supported Rh_6 cluster on Ru(0001) with a quarter-monolayer (2×2) adlayer of hcp-site O, lowest-energy structure found, unreacted with the surface by r2SCAN+rVV10 (remark: this method missed its lab check; a larger cell may hold a lower, longer shape; rests on an intact structure that is metastable against reacting with the surface; the program warned about an electronic state; the slab's magnetism may be an artefact) => binding energy per atom against isolated adatoms (positive if bound) 0.73 eV, energy to detach one atom as an isolated adatom 1.19 eV
a-In–Ga–Zn–O with cation ratio In:Ga:Zn = 1:2:1, Ga atom (bonded to 5 O; 2.43 Å from the defect) at interstitial H (charge +1; as a hydroxyl; nearest metals Ga at 2.4 Å, Ga at 2.4 Å, Zn at 2.4 Å, Ga at 2.7 Å and Zn at 2.8 Å) by r2SCAN (remark: such values missed their lab check; a learned potential made the glass) => quadrupole coupling C_Q of ⁷¹Ga 14.1 MHz, field-gradient asymmetry η 0.63
elementary step H2O* + O* → 2OH* on CoSi2(110) with mixed Co/Si termination by rev-vdW-DF2 (remark: not checked against measurements) => reaction energy (each species adsorbed separately) -0.22 eV
gas-phase dissociative ionization e⁻ + InF3(OMe2) → InF2(OMe2) + F⁺ + 2 e⁻ by B2GP-PLYP-D3(BJ)//ωB97X-D3(BJ) (remark: not checked against measurements) => thermochemical threshold energy at 0 K 22.06 eV
Mo (Im-3m), adsorbed atomic H on the (110) surface, unreconstructed, with the step along [1-11], on the vicinal (5 4 -1) surface with terraces 11.5 Å wide, one H per 8.1 Å of step, with H at the step, bonded to 2 Mo of the terrace and 1 Mo of the step's foot by PBEsol => height above the unrelaxed step edge -1.16 Å, offset from the unrelaxed step edge towards the lower terrace 2.99 Å, shortest H-Mo distance 1.93 Å
hexagonal GaN, erbium replacing gallium (ErGa), neutral, defect concentration 1 × 10²⁰ cm⁻³ by r2SCAN + T-matrix and Boltzmann transport (remark: this method missed its lab check) => mean phonon-defect scattering rate (1 THz) 0.29 ns⁻¹, mean phonon-defect scattering rate (1.5 THz) 2.2 ns⁻¹, mean phonon-defect scattering rate (2 THz) 15 ns⁻¹, mean phonon-defect scattering rate (3 THz) 220 ns⁻¹, mean phonon-defect scattering rate (4 THz) 61 ns⁻¹, mean phonon-defect scattering rate (6 THz) 38 ns⁻¹
gaseous RuBr4, name: ruthenium tetrabromide by ωB97M-V//ωB97X-D3(BJ) (remark: a ground state's spin is unsure) => Ru 4d share of the extra electron's orbital in the relaxed anion 79 %, Br 4p share of the extra electron's orbital in the relaxed anion 13 %, Ru 5s share of the extra electron's orbital in the relaxed anion 7 %, root-mean-square radius of the extra electron's orbital in the relaxed anion 1.4 Å
the reaction CH3NC(CH3)(O)NCH3* → Me-amd* + O* on Ni(111), Me-amd: N,N'-dimethylacetamidinate by harmonic transition-state theory on RPBE//rev-vdW-DF2 => log10 of the forward rate constant in s⁻¹ (200 °C) 8.6, log10 of the forward rate constant in s⁻¹ (300 °C) 9.5, log10 of the forward rate constant in s⁻¹ (400 °C) 10.1, log10 of the backward rate constant in s⁻¹ (300 °C, per site at unit coverages) -4.3
the gas-phase dissociative electron attachment e⁻ + In(O)Me → InO⁻ + CH3 by PBE0-D3(BJ)//ωB97X-D3(BJ) (remark: not checked against measurements) => thermochemical threshold energy at 0 K 0.08 eV
Si2H6 coadsorbed with a pre-existing CH3CH(CH3)O adlayer (4.4 per nm²) on Si-terminated C54-TiSi2(111), surface cell area 1.36 nm² by RPBE//rev-vdW-DF2 (remark: the same calculation in rev-vdW-DF2 missed its lab check on clean surfaces; the surface itself rearranges; the layer rearranges into a lower form than its reference; an adsorbed state may be short-lived; the search may have missed a lower arrangement of the layer) => adsorption energy (negative if bound) 0.14 eV
2H-AlN, germanium replacing aluminum (GeAl), q = +1, defect density 1×10²⁰ cm⁻³, without phonon-carrier scattering, orientational average by r2SCAN + T-matrix and Boltzmann transport (remark: this method missed its lab check on dopants that give free carriers) => lattice thermal conductivity at 300 K (with only the defect's mass change) 188 W/(m K)
low-density non-crystalline InGaZnO4 (mass density 5.24 g/cm³), O atom (neighbours Ga at 1.88 Å (which has 5 O), Zn at 1.88 Å (3 O), In at 2.13 Å (5 O); 2.53 Å from the defect) at an O vacancy holding two H (charge +1; as two H on metals; the missing O was bonded to 2 Ga and 2 Zn; nearest metals Ga at 1.8 Å, Zn at 2.1 Å, Ga at 2.7 Å, Zn at 3.0 Å and Zn at 3.6 Å) by HSE06 on r2SCAN geometries (remark: a learned potential made the glass; the structure isn't a minimum in HSE06; this form is never the stable one in HSE06) => net s spin on the atom (in its PAW sphere) 0.005 electrons, net p spin on the atom (in its PAW sphere) 0.165 electrons
ScGe (Cmcm, orthorhombic), monocrystalline with (001) top facet, current flow in the plane of that facet and normal to [100], zero surface specularity by r2SCAN + a Boltzmann size-effect model (remark: not checked against measurements; its bulk resistivity comes from a calculation that missed its lab check) => square-wire resistivity at 295 K (5 nm wide) 111 μΩ cm, square-wire resistivity at 295 K (10 nm wide) 69.7 μΩ cm, square-wire resistivity at 295 K (20 nm wide) 49.8 μΩ cm
amorphous Si3N4 with 4.3 NH2 and 4.3 NH per nm², reaction N-H* + Ru(tmm)(CO)3 → N-Ru(CO)3(tmm·H)* (Ru(tmm)(CO)3 = tricarbonyl(trimethylenemethane)ruthenium) at a full inhibitor layer of butylamine (bound by BuNH2 → C4H11N*; 1.7 per nm²), 1.16 nm² cell by optB88-vdW//r2SCAN+rVV10 (remark: not checked against measurements; its edge-sharing tetrahedra may be unusually reactive; one patch of a glass that a learned potential made; other bonds change too; the slab has a lower form) => reaction energy (from the separated reactants to the adsorbed products) -0.98 eV
SiN_ads → N_ads + Si_ads on the (211) surface of rhodium by r2SCAN+rVV10//rev-vdW-DF2 (remark: not checked against measurements; the slab's lower magnetic state isn't used) => reaction energy (each species adsorbed separately) -0.66 eV
Si3Ge (P-4m2) with P on 3.12% of the Ge sites (3.8×10²⁰ cm⁻³), ordered alloy, periodic array of neutral dopants, at the undoped r2SCAN lattice, no spin-orbit coupling by TASK on r2SCAN geometries (remark: not checked against measurements) => energy of the conduction valley at 0.33 of the way from Γ to Z relative to the band edge (undoped host) 0.254 eV, change on doping in the energy of the conduction valley at 0.33 of the way from Γ to Z relative to the band edge 0.028 eV
cleavage of the Ge–Ge bond in GeH2(OH)-GeH3 (Ge cluster model) by HF in aqueous solution, 1 M etchant, 3 more waters treated explicitly, associative channel by PBE0-D3(BJ)/SMD//B3LYP-D4 (remark: this method missed its lab check; in ωB97M-V/SMD it lies below a neighboring minimum, so is no barrier from that side) => Gibbs energy of the third transition state relative to the separated reactants (2 H transfers, 25 °C) 132.6 kJ/mol
reaction of [Ru(H2O)6]³⁺ with C6H4N3⁻ in water to give [Ru(C6H5N3)(OH)(H2O)4]²⁺ and H2O, ligand, in any protonation state: benzotriazole by PBE0-D3(BJ)/SMD//B3LYP-D4 with no outer waters (remark: the same calculation in ωB97M-V/SMD missed its lab check; the method's mean absolute error on like measurements is 8.8 log units) => log10 of the binding constant at 25 °C 28.1
the reaction Si2H6* → SiH3SiH2* + H* on Si-terminated tetragonal MoSi2(112) by harmonic transition-state theory on RPBE//rev-vdW-DF2 => log10 of the backward rate constant in s⁻¹ (300 °C, per site at unit coverages) -1.0, log10 of the reaction probability per collision from the gas (300 °C) -8.8
monoclinic (P21/c) Hf0.5Zr0.5O2 with Ho on 6.25% of the cation sites and compensating vacancies on 1.56% of the O sites, stress-free, one quasi-random Hf15Zr15Ho2O63 cell by r2SCAN+rVV10 (remark: not checked against measurements) => mean optical permittivity 4.65
monoclinic HfO2 (P2_1/c, monoclinic), pair made of silicon replacing hafnium and an interstitial nitrogen atom (Si(Hf)–N(i)), charge 0, spin 1/2, about C1 symmetry, nucleus: Si with 4 O at 1.68 to 1.85 Å and 1 N at 1.87 Å, part of the defect, 1.87 Å from the atom with the most spin by r2SCAN on HSE06 geometries (remark: this charge is never the stable one) => net spin on the atom (in its Voronoi cell) -0.005 electrons
host O atom near the interface of a-HfO2 on a-In3GaZn2O8, 4.0 Å into the amorphous In3GaZn2O8 from interface 1, total charge +1, reaction: O-H → H on another O, sought towards the channel's middle by HSE06 + transition-state theory with a kT/h prefactor (remark: one path at one site in one model; the products have a lower arrangement; not checked against measurements) => log10 of the zero-point-corrected reverse rate per second (at 125 °C) 7.9, log10 of the zero-point-corrected reverse rate per second (at 400 °C) 10.2
4H-SiC, pair made of phosphorus replacing silicon and a carbon monovacancy (PSi–VC), 4H polytype, charge 0, spin 1/2, on the quasi-cubic site of C and the quasi-cubic site of Si, about Cs symmetry, nucleus: C with 1 P at 1.86 Å and 3 Si at 1.89 to 1.91 Å, 4.78 Å from the atom with the most spin by r2SCAN on HSE06 geometries (remark: in a test radical the isotropic part was over 25% off the all-electron value) => isotropic ¹³C hyperfine coupling a 11.8 MHz, axial ¹³C hyperfine coupling b (A∥ = a + 2b) 2.00 MHz
one Cu atom on free-standing pristine monolayer 1H-TaS2 by r2SCAN+rVV10 on rev-vdW-DF2 geometries (remark: not checked against measurements; noisy, as this method makes the sheet falsely magnetic) => barrier to pass through the sheet from where it lands 3.29 eV